Computed values

Compound, Space group, Case, Method, Shear modulus [GPa], Young's modulus [GPa]
MgCuGa, "Imma, #74", -, r²SCAN, 48.7, 123
LaRuSi, "P4/nmm, #129", -, r²SCAN, 41, 103
CeFeSi2, "Cmcm, #63", -, GGA-PBE, 79, 196
TiRh5As, "P4/mmm, #123", -, r²SCAN, 108, 279
Ta6SnSb, "Pm-3, #200", -, GGA-PBE, 63, 169
Li3Nd2ErSe2S4, "P-3m1, #164", -, r²SCAN, 26, 65
CoNiAl2, "P4/mmm, #123", NM calculation, r²SCAN, 95, 243
ScTi2Al7, "Cmmm, #65", -, r²SCAN, 83, 198
CaRh2As2, "I4/mmm, #139", -, r²SCAN, 32, 87
YHfZr2N4, R3m, -, r²SCAN, 155.2, 383
HfRe2, "Fd-3m, #227", -, r²SCAN, 60, 167
La2PtAs, "I41/amd, #141", -, r²SCAN, 26, 69
Mn4Si3S, "R3, #146", -, GGA-PBE, 82, 214
BaLa2Se4, "I-42d, #122", -, r²SCAN, 29, 73
RaHfO3, Pm-3m, -, r²SCAN, 108, 267
GdBO3 (gadolinium borate), "P-1, #2", -, r²SCAN, 46, 120
Sm2Rh4InPb, "P4/mmm, #123", -, GGA-PBE, 42.5, 114
VWPt2, "Pmm2, #25", -, r²SCAN, 148, 380
LuTa2B6, "P6/mmm, #191", -, r²SCAN, 227.9, 534
WCoP, Pnma, -, r²SCAN, 128, 335
GdIr, Pm-3m, -, r²SCAN, 47, 126
RbMo4O12, "C2/m, #12", -, r²SCAN+rVV10, 30, 76
TaNiAs, "Pnma, #62", -, r²SCAN, 74, 199
Y3Cu2BeAl3, "P-62m, #189", -, r²SCAN, 56, 139
CsNaCrO4, "P63, #173", -, r²SCAN+rVV10, 9, 25
IrCu3Al6, "P3m1, #156", -, r²SCAN, 84.1, 207
TlPb2SbO4, "Pmm2, #25", -, r²SCAN+rVV10, 16, 41
LiMo2O4, "C2/m, #12", -, r²SCAN+rVV10, 75.7, 190
CrB-type ZrNi, -, -, r²SCAN, 39, 107
BaMo3Te3, "P63/m, #176", -, r²SCAN+rVV10, 33, 83
VCr2B2, "Pmma, #51", -, r²SCAN, 205, 465
Re8In2P, "P4/mmm, #123", -, r²SCAN, 55, 153